a-InGaZnO4, O atom (bonded to 1 In, 1 Ga and 1 Zn; 3.65 Å from the defect) at an O vacancy holding one H (charge -1; as H on metal; the missing O was bonded to 2 In, 1 Ga and 1 Zn; nearest metals Zn at 1.6 Å, Ga at 2.2 Å, In at 2.4 Å, Ga at 3.1 Å and In at 3.3 Å) by DFT-r2SCAN (remark: not checked against measurements; a learned potential made the glass; metals trap two of the electrons, and in HSE06 such forms are almost never as stable as charge +1; without the cell's charged background, about 0.2 eV higher per unit of positive charge; with the core hole its sign may differ) -> O 1s binding energy shift in the initial-state approximation, relative to the O mean in the pristine film -0.28 eV, ΔE_B(O 1s, initial state) with respect to the same site in the defect-free cell -0.01 eV
amorphous In-Ga-Zn oxide (In:Ga:Zn = 4:2:3), O atom (bonded to 2 In, 1 Ga and 1 Zn; 2.83 Å from the defect) at an O vacancy holding two H (charge 0; as two H on metals; the missing O was bonded to 3 In; nearest metals In at 2.0 Å, In at 2.2 Å, In at 2.3 Å, Ga at 3.0 Å and Zn at 3.1 Å) by DFT-r2SCAN (remark: not checked against measurements; a learned potential made the glass; with the core hole its sign may differ) -> O 1s binding energy shift in the initial-state approximation, relative to the O mean in the pristine film -0.13 eV, ΔE_B(O 1s, initial state) with respect to the same site in the defect-free cell -0.02 eV